{"formula": "amorphous Al0.5Ca0.5O0.76N0.33/GaN", "xc": "r2SCAN with hybrid band edges", "remark": "a learned potential made the glass; this method failed a lab check: barrier for electrons", "conduction band offset (insulator relative to the semiconductor) [eV]": 1.554}
{"formula": "amorphous Ga0.7Si0.3O1.65/GaN", "xc": "r2SCAN with hybrid band edges", "remark": "a learned potential made the glass; this method failed a lab check: barrier for electrons", "conduction band offset (insulator relative to the semiconductor) [eV]": 1.50}
{"formula": "In(101)/lithiophosphate-type Li3PO4(010) stack", "xc": "r2SCAN+rVV10 with HSE06 band edges", "barrier height ΦBn [eV]": 4.00}
{"formula": "AlAs(110)/TiAl interface", "xc": "r2SCAN with HSE06 band edges", "remark": "this method failed a lab check: a barrier's change between two contacts on one III–V crystal; this method failed a lab check: a barrier's change between two nitrides or other such compounds on Si or Ge", "barrier height ΦBn [eV]": 0.57, "barrier height ΦBp [eV]": 1.42}